Calculated properties

We ran r²SCAN on HfV2Ga4 [I4/mmm] and found that its largest atomic moment is 1.38 μB, its magnetisation is 0.00 T, its size of the spin polarisation at Fermi level is 0.00 % and its lead of parallel spins over the best other order is -94 meV per magnetic atom.
When tetragonal VHfGe [I4/mmm] is calculated with r²SCAN, the largest atomic moment is 1.13 μB, the magnetisation is 0.00 T, the size of the spin polarisation at Fermi level is 0.00 % and the lead of parallel spins over the best other order is -32 meV per magnetic atom.
When orthorhombic Co4La3Si4 [Immm] is calculated with r²SCAN, the largest atomic moment is 1.15 μB, the magnetisation is 0.00 T and the size of the spin polarisation at Fermi level is 0.00 %.
We ran r²SCAN on cubic Co3ScC [Pm-3m] and found that its largest atomic moment is 1.25 μB, its magnetisation is 0.67 T, its size of the spin polarisation at Fermi level is 28 % and its lead of parallel spins over the best other order is 23 meV per magnetic atom.